First-principles data

1. GeSc2S4 (I-4m2): PBE m_e* 0.48 m_0
2. K2TaVO6 (Amm2), under biaxial strain of -2.25% in the (001) plane, other dimensions fixed: PBEsol m_e* 0.68 m_0
3. GeSiO4 (P21/c), uniaxial strain ∥ [001]: +1%: PBE m_e* 0.33 m_0
4. PbTi2GeO6 (P4mm): rev-vdW-DF2 m_e* 1.06 m_0
5. Fe2Se3O9 (P63/m), -1.5% uniaxial strain along [0001]: PBEsol (remark: not the ground state) m_e* 1.72 m_0
6. LaScO3 (R-3c): MS2 m_e* 1.16 m_0
7. ZrGeO4 (P-4m2): rSCAN m_e* 0.28 m_0
8. Hg2Mg2SeSTe2 (Pmm2): LDA m_e* 0.07 m_0
9. K3TaO8 (I-42m), (001)-plane biaxial strain: -0.75%: WC m_e* 1.54 m_0
10. defect chalcopyrite ZnIn2Se4: PBE m_e* 0.12 m_0
11. Ba2TiSnO6 (P4/mmm), -2.4% uniaxial strain along [001]: PBE m_e* 0.39 m_0
12. InGaSe2 (P-6m2): PBE+D3(BJ) m_e* 0.08 m_0